First-principles data

1. Y5Ga2Sn2 (space group Cmce): DFT-r2SCAN σ_abs/V for a small spherical nanoparticle in water at λ = 400–700 nm 21 μm²/μm³, σ_abs/V for a small spherical nanoparticle in water at λ = 700–1350 nm 6.0 μm²/μm³
2. KCmSiSe₄ (space group P2₁): r²SCAN+rVV10 average Bader volume of K 22.0 Å^3, average Bader volume of Cm 20.6 Å^3, average Bader volume of Si 7.7 Å^3, average Bader volume of Se 36.3 Å^3
3. CaAuO₂ (space group C2/m): DFT-HSE06 computed smallest direct band-gap energy Eg,dir 2.45 eV, computed Eg (with SOC) 2.23 eV, computed Eg^dir (with SOC) 2.37 eV
4. NH₄GdP₄O₁₂ (space group C2/c): DFT-r2SCAN average net Bader charge per N atom -1.18 e, average net Bader charge per H atom 0.51 e, average net Bader charge per Gd atom 2.37 e, average net Bader charge per P atom 3.88 e, average net Bader charge per O atom -1.56 e
5. RbNpWO₆ (space group Imma): r²SCAN+U shortest W–O bond length 1.91 angstrom, shortest Np–O bond length 2.10 angstrom, shortest Rb–O bond length 3.28 angstrom
6. In15Sn4Bi (space group P4/mmm): DFT-r2SCAN number of 5p electrons per tin atom in filled states 2.3, tin 5p band centre (filled states only, Fermi level at zero) -3.02 eV, number of 6s electrons per bismuth atom in filled states 1.8, bismuth 6s band centre (filled states only, Fermi level at zero) -10.65 eV, number of 6p electrons per bismuth atom in filled states 3.0, bismuth 6p band centre (filled states only, Fermi level at zero) -2.82 eV
7. LaPdAl₄ (space group Pmma): DFT-r2SCAN absolute value of the nuclear quadrupole coupling constant of palladium 41.1 MHz, maximum palladium nuclear quadrupole resonance (NQR) frequency 11.2 MHz
8. Mg₁₄HfBi (space group P-6m2): DFT-r2SCAN energy width ΔE of the hyperbolic window 0.00 eV, mean interband ε″ (800–2500 nm) 70
9. La₅PdAg₄ (space group P4/mmm): DFT-r2SCAN cell volume per atom 27.1 A^3/atom
10. Sn₃SbF₉ (space group Pbcm): DFT-r2SCAN energy separation between the two highest valence bands 0.00 eV
11. Sc7Sb2Te2 (space group Imm2): DFT-r2SCAN average net Bader charge per Sc atom 1.20 e, average net Bader charge per Sb atom -2.43 e, average net Bader charge per Te atom -1.78 e
12. Pd7Au3Zn2 (space group Fmmm): DFT-r2SCAN ΔHf -0.26 eV atom⁻¹
13. Rb₂ZnCrS₄ (space group Fddd): r²SCAN+rVV10 shifted to the HSE06 gap static refractive index n(0) 2.14, optical dielectric constant 4.57, optical constant n at 589 nm 2.35, optical birefringence (λ → ∞) 0.154, birefringence at 589 nm 0.171, E_onset (direct absorption, α = 1/μm) 2.37 eV
14. Cu₄CoS₄ (space group I-42m): DFT-r2SCAN electronic DOS at the Fermi energy 0.12 per eV per atom
15. Ti₃MnC₂As₂ (space group P3m1): DFT-r2SCAN Re(ε) at 633 nm 4.5, imaginary part of the dielectric function at 633 nm 19
16. Ag2RhGa (space group P4/mmm): DFT-r2SCAN unscreened free-carrier plasma energy ħω_p 4.55 eV, lowest of the three principal unscreened plasma energies 3.08 eV, plasmonic quality factor −ε1/ε2 at 633 nm 0.21, total solar absorptance of an opaque surface 42 %, light transmittance τv of a 10 nm layer 31 %, energy width ΔE of the hyperbolic window 0.00 eV
17. HfZrBi (space group P4/nmm): DFT-r2SCAN average Bader volume of Hf 19.2 Å^3, average Bader volume of Zr 18.9 Å^3, average Bader volume of Bi 32.3 Å^3
18. Zr₆SnBi (space group Amm2): DFT-r2SCAN number of 4d electrons per zirconium atom in filled states 3.2, zirconium 4d band centre (filled states only, Fermi level at zero) -1.40 eV, number of 5s electrons per tin atom in filled states 1.3, tin 5s band centre (filled states only, Fermi level at zero) -8.09 eV, number of 5p electrons per tin atom in filled states 3.1, tin 5p band centre (filled states only, Fermi level at zero) -2.83 eV
19. DyMg₂Cu₉ (space group P6₃/mmc): DFT-r2SCAN EFG tensor eigenvalue Vzz for Mg 0.03 ×10²¹ V/m²
20. TlTiO(PO4) (space group Pna21): r²SCAN + spin-orbit coupling valence-band spin-splitting energy 0.00 meV, SOC-induced conduction-band spin splitting 0.00 meV
21. L21 Ni₂TaAl: DFT-r2SCAN partial DOS of Ni 3d states at EF per eV and Ni atom 0.52, partial DOS of Ta 5d states at EF per eV and Ta atom 0.66, partial DOS of Al 3p states at EF per eV and Al atom 0.21
22. C₁₈H₂₄CdN₁₀O₆ (space group P-1): r²SCAN+rVV10 number of 4d electrons per cadmium atom in filled states 10, centre of gravity of the occupied Cd 4d states with respect to the top of the valence band -6.42 eV, number of 2p electrons per carbon atom in filled states 2.8, centre of gravity of the occupied C 2p states with respect to the top of the valence band -5.03 eV, number of 2p electrons per oxygen atom in filled states 4.5, centre of gravity of the occupied O 2p states with respect to the top of the valence band -3.33 eV
23. La₈AsP₃S₄ (space group R-3m): r²SCAN+rVV10 partial DOS of La 5d states at EF per eV and La atom 0.57, partial DOS of La 4f states at EF per eV and La atom 0.097, partial DOS of As 4s states at EF per eV and As atom 0.001, partial DOS of As 4p states at EF per eV and As atom 0.081, partial DOS of P 3p states at EF per eV and P atom 0.070, partial DOS of S 3p states at EF per eV and S atom 0.055
24. TaNb₅ (space group Cmmm): DFT-r2SCAN σ_abs/V for a small spherical nanoparticle in water at λ = 400–700 nm 13 μm²/μm³, σ_abs/V for a small spherical nanoparticle in water at λ = 700–1350 nm 4.6 μm²/μm³